Simulation summary

CaSb2F12 in C2 by LDA => calculated band gap 4.5 eV
Co2NiAg in P4mm, (110) surface, 3.7 Å film by PBEsol+DMFT => calculated band gap 0.0 eV
PdRhRu12 in P2/m by r2SCAN => calculated band gap 0.0 eV
Cd3Hg2SeTe4 in R3m by HSE06 => calculated band gap 0.6 eV
Pt in P63/mmc, (10-10) facet, 9.5-Å-thick slab by HSE06 => calculated band gap 0.0 eV [measured: bulk Pt (Fm-3m): band gap = 0 eV (a metal, no gap)]
K2IrCl2Br4 in C2/m by HSE06 (remark: doubtful) => calculated band gap 0.8 eV
Cu2Pd4AuSn in Amm2 by MS2 => calculated band gap 0.0 eV
Ga2AlP3 in Cc, (010) facet, 5.8-Å-thick slab by HSEsol => calculated band gap 1.1 eV
Au8Ge in I4/mmm, (110) facet, 18.5-Å-thick slab by HSE03 => calculated band gap 0.0 eV
MgY2Se3 in I4/mmm by HSE12s => calculated band gap 0.0 eV
RuOsTe4 in P2/m, (110) facet, 12.8-Å-thick slab by HSE06 => calculated band gap 1.1 eV
PbTe3 in P4/nmm, (100) surface, 6.7 Å film by HSE06 => calculated band gap 0.0 eV
Mg2B in P-3m1, (11-20) surface, 6.3 Å film by HSE06 => calculated band gap 0.0 eV
RhPt2B in Pmmn by HSE06 => calculated band gap 0.0 eV
GaGeO3 in P-31m by PBEsol => calculated band gap 2.2 eV
MnPdGa2 in P4/mmm, (110) facet, 5.9-Å-thick slab by HSE12s => calculated band gap 0.0 eV
SrAuP in I41md, (100) facet, 4.3-Å-thick slab by r2SCAN => calculated band gap 0.4 eV
V2Ni3 in Cmcm, (110) facet, 8.3-Å-thick slab by PBEsol => calculated band gap 0.0 eV
ordered Ta0.5Nb0.5W in P4/mmm, (110) facet, 4.5-Å-thick slab by PBEsol => calculated band gap 0.0 eV
Sr4O3F2 in C2/m, (010) facet, 3.6-Å-thick slab by HSEsol => calculated band gap 3.2 eV
YHfN2 in R-3m, (11-20) surface, 4.9 Å film by optB88-vdW => calculated band gap 0.0 eV
LaBiO2IBr in Imm2 by r2SCAN+rVV10 => calculated band gap 2.3 eV
RuSn in Pm-3m, (110) facet, 9.0-Å-thick slab by HSE06 => calculated band gap 0.0 eV
HfSnGe2O8 in Cmmm, (010) facet, 9.9-Å-thick slab by HSE06 => calculated band gap 3.3 eV